1. ordered USb1.5As0.5 (P-4m2, #115): r2SCAN meta-GGA net magnetic moment μ 0.0 μB per atom
2. Sr2Cu2O5 (P4/mmm, #123): r2SCAN meta-GGA net magnetic moment μ 0.0 μB per atom
3. ThCoSi (P4/nmm, #129): r2SCAN+rVV10 net magnetic moment μ 0.4 μB per atom
4. LaMgSi (Pnma, #62): r2SCAN meta-GGA net magnetic moment μ 0.0 μB per atom
5. La2AuSi (Amm2, #38): r2SCAN meta-GGA net magnetic moment μ 0.0 μB per atom
6. rock-salt CsH (Fm-3m): r2SCAN meta-GGA net magnetic moment μ 0.0 μB per atom
7. tetragonal dimolybdenum boride: GGA-PBE net magnetic moment μ 0.0 μB per atom
8. ThRuSn (Pnma, #62): r2SCAN meta-GGA net magnetic moment μ 0.0 μB per atom